Crystal	Space group	System	Functional	Remark	Fermi contact hyperfine coupling a_iso of ¹⁷O [MHz]	A_dip(¹⁷O) (A∥ = A_iso + 2A_dip) [MHz]	¹⁷O quadrupole coupling constant [MHz]	N↑ − N↓ in the atom's Voronoi cell [electrons]
monoclinic ZrO2	P21/c	Co on Zr's site, charge -2, spin 3/2, about C1 symmetry, nucleus: O with 3 Zr at 2.11 to 2.21 Å and 1 Co at 2.23 Å, 2.23 Å from the atom with the most spin	PBEsol on HSE06 geometries	-	-10.6	-2.56	-0.86	0.039
alpha-aluminum(III) oxide	-	Ca-vacancy pair (Ca_Al–V_O), charge 0, spin 1/2, about C1 symmetry, nucleus: O with 4 Al at 1.87 to 1.98 Å, 3.28 Å from the atom with the most spin	PBEsol on HSE06 geometries	-	-36.9	-6.24	2.10	0.056
ferroelectric orthorhombic hafnium(IV) oxide	-	Sc-Zr pair (Sc_Hf–Zr_Hf), charge 0, spin 1/2, about C1 symmetry, nucleus: O with 3 Hf at 2.02 to 2.21 Å, 2.59 Å from the atom with the most spin	PBEsol on HSE06 geometries	the electron may be partly the host's own	-8.79	-18.0	1.78	0.115